InBiS2 in #12, 3 GPa by r2SCAN → density of states within about 0.2 eV of the Fermi level 0.122 states/eV per atom
HfMoSi in #189 by r2SCAN+rVV10 → density of states within about 0.2 eV of the Fermi level 0.975 states/eV per atom